| Crystal | Symmetry | System | Theory | Result |
|---|---|---|---|---|
| CoNi3Si8 | Pmmm | +1.12% shear strain between [001] and [100] | LDA | strain-induced change in total energy 0.134 meV/atom; shear stress 0.319 GPa |
| InNbO4 (indium niobate) | No. 65 | +2.4% (010) biaxial strain | PET-OMat-S (machine-learned potential) | strain-induced change in total energy 21.57 meV/atom; direction-averaged in-plane stress σip (positive for tension) 10.62 GPa |
| ordered Mg0.5Cd0.5F2 | No. 65 | +0.5% (001) biaxial strain | PET-MAD-S 1.6 (machine-learned potential) | strain-induced change in total energy 0.275 meV/atom; direction-averaged in-plane stress σip (positive for tension) 0.684 GPa |
| In7P5As2 | R3m | +1.5% biaxial strain in the (0001) plane | GFN1-xTB (tight binding) | strain-induced change in total energy 3.990 meV/atom; direction-averaged in-plane stress σip (positive for tension) 1.566 GPa |
| YGdO3 | P3m1 | -1% uniaxial strain along [1-100] | PET-OMat-S+D3(BJ) (machine-learned potential) | strain-induced change in total energy 0.336 meV/atom; tension-positive uniaxial stress -0.817 GPa |
| wurtzite zinc oxide | - | +2% uniaxial deformation along [11-20], cell otherwise fixed | Tersoff (force field) | strain-induced change in total energy 2.693 meV/atom; tension-positive uniaxial stress 3.474 GPa |
| ordered W0.75Mo0.25S0.75Se1.25 | No. 156 | -3.6% biaxial strain in (0001), no Poisson relaxation | PBE+D3(BJ) | strain-induced change in total energy 43.64 meV/atom; direction-averaged in-plane stress σip (positive for tension) -10.95 GPa |
| Hf1 O6 Si1 Sn1 | No. 3 | +2% (001) biaxial strain | PBEsol | strain-induced change in total energy 3.809 meV/atom; direction-averaged in-plane stress σip (positive for tension) 1.552 GPa |
| MoS2 (molybdenum disulfide) | - | 2D sheet, εxx = +1%, other strain components zero, x ∥ shortest lattice vector | Stillinger-Weber (force field) | strain-induced change in total energy 0.912 meV/atom; 2D uniaxial stress σ (positive in tension) 1.027 N/m |
| Se1 Te1 W1 | No. 186 | -2.25% (0001) biaxial strain | SevenNet-0+D3(BJ) (machine-learned potential) | strain-induced change in total energy 12.48 meV/atom; direction-averaged in-plane stress σip (positive for tension) -4.074 GPa |
| θ-alumina | No. 12 | uniaxial strain ε = +0.5% along [010] | PBEsol | strain-induced change in total energy 0.246 meV/atom; tension-positive uniaxial stress 1.664 GPa |
| MoTe2 | - | sheet, -0.5% biaxial strain in its plane | PBE | strain-induced change in total energy 0.569 meV/atom; mean in-plane 2D stress (positive = tensile) -0.509 N/m |
| Li2PtF6 (lithium hexafluoroplatinate(IV)) | No. 136 | +2% (001) biaxial strain | PET-OMAD-S (machine-learned potential) | strain-induced change in total energy 2.575 meV/atom; direction-averaged in-plane stress σip (positive for tension) 1.805 GPa |
| Fe3 Ni2 | No. 12 | uniaxial strain ε = -0.75% along [001] | SevenNet-0 (machine-learned potential) | strain-induced change in total energy 0.445 meV/atom; tension-positive uniaxial stress -1.682 GPa |
| In1 N4 Sc2 Y1 | No. 25 | +1% (001) biaxial strain | PET-OMAD-S (machine-learned potential) | strain-induced change in total energy 2.896 meV/atom; direction-averaged in-plane stress σip (positive for tension) 3.729 GPa |
| cubic NaTaO3 | Pm-3m | +3% shear strain between [110] and [001] | LDA | strain-induced change in total energy 2.672 meV/atom; shear stress 2.355 GPa |